First-principles data

Q: What does r²SCAN give for the (010) surface plane of Ga₂Mo (Cmcm, No. 63)?
A: The surface energy is 1.40 J/m2.

Task: estimate the r2SCAN+rVV10 result for the (001) surface of Ca11LaCd10As9Se9 (Cm).
Answer: surface energy 0.57 J/m2

Q: What does r²SCAN give for the (100) surface plane of Al₃Fe₂ (C2/m, No. 12)?
A: The surface energy is 1.63 J/m2.

Q: What does r²SCAN give for the (0001) surface plane of OsSSe (R3, No. 146)?
A: The surface energy is 1.48 J/m2.